Computed values

Formula	Case	Method	Remark	Equilibrium trap charge state with EF at Ev of a-InGa3Zn2O8 [e]	q(EF = E_CBM), a-InGa3Zn2O8 [e]
In-on-Al substitutional defect near the amorphous Al2O3/amorphous InGa3Zn2O8 heterointerface	0.0 Å into the amorphous InGa3Zn2O8 from interface 2, at a site bonded to 4 O	HISS	one site in one model; shallow levels aren't counted	2	0.00
Ga-on-Hf substitutional defect near the amorphous HfO2/amorphous InGa3Zn2O8 heterointerface	0.5 Å into the amorphous HfO2 from interface 1, at a site bonded to 6 O	HISS	one site in one model; shallow levels aren't counted	0.00	-1